Computed values

- Y<sub>2</sub>MnPt<sub>3</sub>Al<sub>4</sub> in C222, No. 21, thallium-for-aluminum substitution (TlAl) (site 2 of 3), 1 in every 12 substituted: r2SCAN+rVV10 (remark: doubtful: it includes the strain energy of another functional's geometry) substitution energy 2.0 eV